Formula & Case & Functional & As-Si bond length of the newly formed bond in the product [angstrom] & Cl-Si bond length of the newly formed bond in the product [angstrom] \\
\hline
Si(001)-(2×1):Cl surface, apart from the reacting sites & reaction AsCl3(g) → AsCl2* + Cl* (dissociative adsorption) at the two atoms of one dimer (bare Si and bare Si), surface supercell of 2.36 nm² & r2SCAN+rVV10 & 2.47 & 2.06 \\